GGA-PBE run on PrNi2Sb2 (I4/mmm), at 1.5 GPa (remark: not the ground state; doubtful: the cells may be in different spin or electronic states, so their differences needn't come from the stated change) finished: net magnetization = 0.47 Bohr magnetons per atom
GGA-PBEsol run on Co5Ni (P2/m), (001)-plane biaxial strain: +1.5% finished: net magnetization = 1.47 Bohr magnetons per atom